Calculated properties

Task: estimate the DFT (PBEsol) result for Al₄PtIr in C2/m.
Answer: theoretical band gap 0.00 eV

Q: What does PET-OMAD-S (machine-learned potential) give for Al₃GaSc₃Ge₂ in P6̄2m?
A: The elastic constant C44 is 51.14 GPa, the Poisson's ratio (Hill average) is 0.293, the longitudinal speed of sound in a polycrystal is 5.571 km/s, the transverse speed of sound in a polycrystal is 3.016 km/s and the elastic Debye temperature is 385.6 K.

Task: estimate the hybrid DFT (HSE06) result for MoLuO₄Cl in P1̄ ((001) plane strained biaxially by -1%).
Answer: theoretical band gap 4.21 eV

Task: estimate the rVV10 result for Sb₂N₄Se₃S in Cm.
Answer: formation energy -0.08 eV/atom